DFT results

| Formula | Space group | System | Functional | Remark | Result |
|---|---|---|---|---|---|
| monoclinic HfO2 | P21/c | C on O's site next to Si on Hf's site, on the O site with 4 Hf neighbours at a mean 2.20 Å, net spin 1 μB at charge +1 and 0 μB at charge 0 | r2SCAN + one-dimensional multiphonon theory with HSE06 coupling | it has rearranged away from the named sites; one charge is never the lowest (negative U); the host also self-traps holes; such values missed their lab check badly, and real capture can be far faster | direct multiphonon capture cross-section at 300 K (hole capture at charge 0) 1.6e-21 cm² |
| wurtzite AlN | P63mc | Cl on N's site, net spin 0 μB at charge +2 and 1 μB at charge +1 | HSE06 + one-dimensional multiphonon theory | from an extrapolated curve; near or past the s-wave limit, so it only shows fast capture; such values missed their lab check badly, and real capture can be far faster | direct multiphonon capture cross-section at 300 K (electron capture at charge +2) 3.1e-12 cm²; direct multiphonon capture cross-section at 150 K (electron capture at charge +2) 6.6e-12 cm²; direct multiphonon capture cross-section at 450 K (electron capture at charge +2) 1.9e-12 cm²; direct multiphonon capture coefficient at 300 K (electron capture at charge +2) 6.6e-05 cm³/s; activation energy of the capture cross-section near 300 K (electron capture at charge +2) -0.03 eV |
| sinoite (Si2N2O) | - | substitutional Ti on the Si site, μ_tot(q = 0) = 0 μB, μ_tot(q = -1) = 1 μB | r2SCAN + one-dimensional multiphonon theory with HSE06 coupling | such values missed their lab check badly, and real capture can be far faster | direct multiphonon capture cross-section at 300 K (electron capture at charge 0) 6.5e-19 cm² |
| Hf1 O4 Zr1 | Pc | defect pair of substitutional Ga on the Hf site and an O vacancy, on the O sublattice with 2 Hf and 1 Zr neighbours, average bond length 2.11 Å, total magnetization 1 μB for q = -2 and 0 μB for q = -3 | HSE06 + one-dimensional multiphonon theory | it has rearranged away from the named sites; such values missed their lab check badly, and real capture can be far faster | direct multiphonon capture cross-section at 300 K (electron capture at charge -2) 9.8e-20 cm²; direct multiphonon capture cross-section at 150 K (electron capture at charge -2) 6.8e-21 cm²; direct multiphonon capture cross-section at 450 K (electron capture at charge -2) 3.4e-19 cm²; direct multiphonon capture coefficient at 300 K (electron capture at charge -2) 8.5e-13 cm³/s; activation energy of the capture cross-section near 300 K (electron capture at charge -2) 0.09 eV |
| A-La2O3 | - | substitutional Sn on the La site, μ_tot(q = -2) = 1 μB, μ_tot(q = -3) = 0 μB | DD-r2SCAN + one-dimensional multiphonon theory with HSE06 coupling | one charge is never the lowest (negative U); the same atoms are lower as another defect; such values missed their lab check badly, and real capture can be far faster | direct multiphonon capture cross-section at 300 K (electron capture at charge -2) 1.8e-17 cm² |
| Ga1 In1 O4 Zn1 | P2/m | defect pair of substitutional Sn on the Ga site and a Zn vacancy, cation-ordered cell, M = 1 μB at charge +2, M = 0 μB at charge +1 | DD-r2SCAN + one-dimensional multiphonon theory with HSE06 coupling | one charge is never the lowest (negative U); from an extrapolated curve; such values missed their lab check badly, and real capture can be far faster | direct multiphonon capture cross-section at 300 K (hole capture at charge +1) 1.3e-18 cm² |
| beta-Si3N4 | - | defect pair of substitutional Hf on the Si site and interstitial O, μ_tot(q = 0) = 0 μB, μ_tot(q = -1) = 1 μB | HSE06 + one-dimensional multiphonon theory | a lower electronic state was found; one charge is never the lowest (negative U); the carrier changes its orbital on the way; one vibration describes it poorly; from an extrapolated curve; other routes probably dominate; such values missed their lab check badly, and real capture can be far faster | direct multiphonon capture cross-section at 300 K (electron capture at charge 0) 7.8e-18 cm²; direct multiphonon capture cross-section at 150 K (electron capture at charge 0) 2.8e-18 cm²; direct multiphonon capture cross-section at 450 K (electron capture at charge 0) 1.4e-17 cm²; direct multiphonon capture coefficient at 300 K (electron capture at charge 0) 1.1e-10 cm³/s; activation energy of the capture cross-section near 300 K (electron capture at charge 0) 0.04 eV |
| tetragonal SrTiO3 | - | substitutional Os on the Ti site, μ_tot(q = +2) = 2 μB, μ_tot(q = +1) = 3 μB | DD-r2SCAN + one-dimensional multiphonon theory with HSE06 coupling | the carrier changes its orbital on the way; depends on the cell's size; may include a distortion of the host itself; from an extrapolated curve; such values missed their lab check badly, and real capture can be far faster | direct multiphonon capture cross-section at 300 K (hole capture at charge +1) 5e-17 cm² |
| α-quartz GeO2 | - | substitutional F on the O site, μ_tot(q = +1) = 0 μB, μ_tot(q = 0) = 1 μB | r2SCAN + one-dimensional multiphonon theory with HSE06 coupling | one charge is never the lowest (negative U); one vibration describes it poorly; from an extrapolated curve; other routes probably dominate; such values missed their lab check badly, and real capture can be far faster | direct multiphonon capture cross-section at 300 K (electron capture at charge +1) 3.9e-16 cm² |
| cubic Y2O3 | Ia-3 | substitutional Co on the Y site, 6-fold O-coordinated Y site, mean distance 2.28 Å, total magnetic moment 3 μB for q = +1 and 4 μB for q = 0, metastable configuration for q = +1 | HSE06 + one-dimensional multiphonon theory | the same atoms are lower as another defect; the host also self-traps holes; near or past the s-wave limit, so it only shows fast capture; such values missed their lab check badly, and real capture can be far faster | direct multiphonon capture cross-section at 300 K (hole capture at charge 0) 1.3e-14 cm²; direct multiphonon capture cross-section at 150 K (hole capture at charge 0) 2e-14 cm²; direct multiphonon capture cross-section at 450 K (hole capture at charge 0) 1e-14 cm²; direct multiphonon capture coefficient at 300 K (hole capture at charge 0) 9.2e-08 cm³/s; activation energy of the capture cross-section near 300 K (hole capture at charge 0) -0.02 eV |
| diamond cubic Si | Fd-3m | As on Si's site next to Te on Si's site, net spin 1 μB at charge +2 and 0 μB at charge +1 | DD-r2SCAN + one-dimensional multiphonon theory with HSE06 coupling | it has rearranged away from the named sites; the pair isn't bound at some charges; one vibration describes it poorly; such values missed their lab check badly, and real capture can be far faster | direct multiphonon capture cross-section at 300 K (hole capture at charge +1) 8.7e-18 cm² |
| zinc-blende SiGe | - | defect pair of substitutional P on the Ge site and a Si vacancy, ordered-alloy cell, N↑ − N↓ equivalent to 1 μB with defect charge 0 and 2 μB with defect charge -1 | HISS + one-dimensional multiphonon theory with HSE06 coupling | the spin is unsure; the carrier changes its orbital on the way; other routes probably dominate; such values missed their lab check badly, and real capture can be far faster | direct multiphonon capture cross-section at 300 K (electron capture at charge 0) 3.1e-22 cm² |
| wurtzite GaN | P63mc | defect pair of substitutional F on the N site and substitutional Ge on the Ga site, μ_tot(q = +3) = 0 μB, μ_tot(q = +2) = 1 μB | r2SCAN + one-dimensional multiphonon theory with HSE06 coupling | one charge is never the lowest (negative U); the pair isn't bound at some charges; one vibration describes it poorly; from an extrapolated curve; near or past the s-wave limit, so it only shows fast capture; such values missed their lab check badly, and real capture can be far faster | direct multiphonon capture cross-section at 300 K (electron capture at charge +3) 4.1e-12 cm² |
| 4H-SiC | P63mc | B on C's site next to a vacancy of Si, on the hexagonal site of Si and the quasi-cubic site of C, net spin 2 μB at charge -1 and 1 μB at charge -2 | r2SCAN + one-dimensional multiphonon theory with HSE06 coupling | the same atoms are lower as another defect; from an extrapolated curve; other routes probably dominate; such values missed their lab check badly, and real capture can be far faster | direct multiphonon capture cross-section at 300 K (hole capture at charge -2) 5.7e-24 cm² |
| m-ZrO2 | - | substitutional Ir on the Zr site, μ_tot(q = -2) = 1 μB, μ_tot(q = -3) = 0 μB | DD-r2SCAN + one-dimensional multiphonon theory with HSE06 coupling | one charge is never the lowest (negative U); such values missed their lab check badly, and real capture can be far faster | direct multiphonon capture cross-section at 300 K (electron capture at charge -2) 1.3e-19 cm² |
| zinc-blende GaAs | F-43m | defect pair of substitutional Sn on the Ga site and an As vacancy, μ_tot(q = 0) = 0 μB, μ_tot(q = -1) = 1 μB | DD-r2SCAN + one-dimensional multiphonon theory with HSE06 coupling | the same atoms are lower as another defect; such values missed their lab check badly, and real capture can be far faster | direct multiphonon capture cross-section at 300 K (electron capture at charge 0) 9.2e-16 cm² |
| anatase (TiO2) | - | substitutional Mn on the Ti site, μ_tot(q = 0) = 3 μB, μ_tot(q = -1) = 4 μB | HSE06 + one-dimensional multiphonon theory | the host also self-traps holes; other routes probably dominate; such values missed their lab check badly, and real capture can be far faster | direct multiphonon capture cross-section at 300 K (hole capture at charge -1) 1.3e-19 cm²; direct multiphonon capture cross-section at 150 K (hole capture at charge -1) 1.2e-19 cm²; direct multiphonon capture cross-section at 450 K (hole capture at charge -1) 2.3e-19 cm²; direct multiphonon capture coefficient at 300 K (hole capture at charge -1) 1.2e-12 cm³/s; activation energy of the capture cross-section near 300 K (hole capture at charge -1) 0.03 eV |
| c-BN | - | B-on-N antisite defect, μ_tot(q = 0) = 2 μB, μ_tot(q = -1) = 1 μB | HISS + one-dimensional multiphonon theory with HSE06 coupling | the spin is unsure; from an extrapolated curve; other routes probably dominate; such values missed their lab check badly, and real capture can be far faster | direct multiphonon capture cross-section at 300 K (hole capture at charge -1) 2.5e-19 cm² |
| HfSiO4 | I41/amd | Fe on Hf's site, net spin 6 μB at charge 0 and 5 μB at charge -1 | HISS + one-dimensional multiphonon theory with HSE06 coupling | the spin is unsure; from an extrapolated curve; near or past the s-wave limit, so it only shows fast capture; such values missed their lab check badly, and real capture can be far faster | direct multiphonon capture cross-section at 300 K (hole capture at charge -1) 6.5e-14 cm² |
| theta-Al2O3 | - | Al vacancy, Al site in a shell of 4 O, mean radius 1.77 Å, charge states -2 and -3 with net moments of 1 μB and 0 μB respectively | r2SCAN + one-dimensional multiphonon theory with HSE06 coupling | an unsure charge correction; from an extrapolated curve; near or past the s-wave limit, so it only shows fast capture; such values missed their lab check badly, and real capture can be far faster | direct multiphonon capture cross-section at 300 K (hole capture at charge -3) 1.3e-13 cm² |
| α-quartz SiO2 | - | defect pair of substitutional S on the O site and interstitial H, N↑ − N↓ equivalent to 1 μB at q = 0 and 0 μB at q = -1, higher-lying local minimum at q = -1 | DD-r2SCAN + one-dimensional multiphonon theory with HSE06 coupling | one charge is never the lowest (negative U); one vibration describes it poorly; such values missed their lab check badly, and real capture can be far faster | direct multiphonon capture cross-section at 300 K (electron capture at charge 0) 1.9e-16 cm² |
| monoclinic Ga2O3 | - | defect pair of substitutional N on the O site and an O vacancy, on O bonded to 4 Ga at 2.01 Å on average and O bonded to 3 Ga at 1.87 Å on average, magnetization 1 μB per cell at charge 0 and 0 μB per cell at charge -1, not the lowest-energy form at charge 0 | DD-r2SCAN + one-dimensional multiphonon theory with HSE06 coupling | one charge is never the lowest (negative U); such values missed their lab check badly, and real capture can be far faster | direct multiphonon capture cross-section at 300 K (electron capture at charge 0) 1.8e-15 cm² |
| cubic In2O3 | - | substitutional Ag on the In site, 6-fold O-coordinated In site, mean distance 2.18 Å, total magnetic moment 1 μB for q = +1 and 0 μB for q = 0, metastable configuration for q = 0 | HSE06 + one-dimensional multiphonon theory | a lower electronic state was found; the host also self-traps holes; from an extrapolated curve; such values missed their lab check badly, and real capture can be far faster | direct multiphonon capture cross-section at 300 K (hole capture at charge 0) 2.4e-15 cm²; direct multiphonon capture cross-section at 150 K (hole capture at charge 0) 2.9e-15 cm²; direct multiphonon capture cross-section at 450 K (hole capture at charge 0) 2.2e-15 cm²; direct multiphonon capture coefficient at 300 K (hole capture at charge 0) 1.3e-08 cm³/s; activation energy of the capture cross-section near 300 K (hole capture at charge 0) -0.01 eV |
| 2H-WSe2 | - | substitutional Re on the W site, μ_tot(q = 0) = 1 μB, μ_tot(q = -1) = 0 μB | HISS + one-dimensional multiphonon theory with HSE06 coupling | a lower electronic state was found; such values missed their lab check badly, and real capture can be far faster | direct multiphonon capture cross-section at 300 K (electron capture at charge 0) 8.2e-15 cm² |